First-principles data

ScInP₂O₈ (space group No. 119) by r²SCAN -> energy separation between the two highest valence bands 0.16 eV
PbTe5O11 (space group C2/c) by r²SCAN -> energy separation between the two highest valence bands 0.00 eV
Ba₂HI₂F (space group No. 115) by r2SCAN+rVV10 -> energy separation between the two highest valence bands 0.37 eV
C₁₀H₁₀N₂O₄ (space group No. 14) by r2SCAN+rVV10 -> energy separation between the two highest valence bands 0.00 eV
Zn₂La₂SbAsO₂ (space group No. 99) by r²SCAN -> energy separation between the two highest valence bands 0.00 eV
TlV3O8 (space group P21/m) by r²SCAN -> energy separation between the two highest valence bands 0.16 eV
Na2Ca2WO6 (space group C2/m) by r²SCAN -> energy separation between the two highest valence bands 0.20 eV
Zn2GeF8 (space group C2/m) by r²SCAN -> energy separation between the two highest valence bands 0.00 eV
LuGeO₃Cl (space group No. 12) by r²SCAN -> energy separation between the two highest valence bands 0.06 eV
AgCd2GaS4 (space group I-42m) by r²SCAN -> energy separation between the two highest valence bands 0.15 eV
Tb₂GeBr₂ (space group No. 164) by r2SCAN+rVV10 -> energy separation between the two highest valence bands 0.00 eV
SnBi₂Cs₂S₆ (space group No. 12) by r2SCAN+rVV10 -> energy separation between the two highest valence bands 0.41 eV
AuLiC₂ (space group No. 187) by r²SCAN -> energy separation between the two highest valence bands 0.00 eV
Cs2SeS (space group P21/c) by r2SCAN+rVV10 -> energy separation between the two highest valence bands 0.00 eV
RuS₂ (space group No. 58) by r²SCAN -> energy separation between the two highest valence bands 0.00 eV
ZnBiRbS₃ (space group No. 11) by r2SCAN+rVV10 -> energy separation between the two highest valence bands 0.06 eV
PdSr₄O₆ (space group No. 167) by r²SCAN -> energy separation between the two highest valence bands 0.19 eV
Sr3SiO (space group Imma) by r2SCAN+rVV10 -> energy separation between the two highest valence bands 0.00 eV
LaAg₂KCl₆ (space group No. 146) by r2SCAN+rVV10 -> energy separation between the two highest valence bands 0.00 eV
CdBiTlCl₆ (space group No. 163) by r2SCAN+rVV10 -> energy separation between the two highest valence bands 0.22 eV
TlNaF₄ (space group No. 152) by r²SCAN -> energy separation between the two highest valence bands 0.00 eV
C₇H₁₃ClN₂O (space group No. 2) by r2SCAN+rVV10 -> energy separation between the two highest valence bands 0.36 eV
Sn₂RuNiTa₂ (space group No. 122) by r²SCAN -> energy separation between the two highest valence bands 0.35 eV
Mo₃BaO₁₀ (space group No. 14) by r²SCAN -> energy separation between the two highest valence bands 0.00 eV
YAgRbCl₅ (space group No. 15) by r2SCAN+rVV10 -> energy separation between the two highest valence bands 0.08 eV
LaKFr₂Cl₆ (space group No. 225) by r2SCAN+rVV10 -> energy separation between the two highest valence bands 0.00 eV
TaLi₃O₄ (space group No. 31) by r²SCAN -> energy separation between the two highest valence bands 0.00 eV
C9H9NO4 (space group P-1) by r2SCAN+rVV10 -> energy separation between the two highest valence bands 0.20 eV
C₁₀H₉I₃N₂ (space group No. 2) by r2SCAN+rVV10 -> energy separation between the two highest valence bands 0.11 eV
Sn₂PaRb₃S₆ (space group No. 12) by r2SCAN+rVV10 -> energy separation between the two highest valence bands 0.67 eV
C₁₉H₁₆O₂ (space group No. 2) by r2SCAN+rVV10 -> energy separation between the two highest valence bands 0.04 eV
Zn₂PbBaF₈ (space group No. 82) by r²SCAN -> energy separation between the two highest valence bands 0.76 eV